Simulation summary

Task: estimate the r²SCAN result for Sr2MgBi2 (Cmc21).
Answer: energy of formation -0.97 eV per atom